{"compound": "PbSnS2", "space_group": "R-3m", "system": "neutral Sn-on-Pb antisite, 28-atom cell, from the pure elements", "method": "DFT-PBE", "formation energy [eV]": 0.27}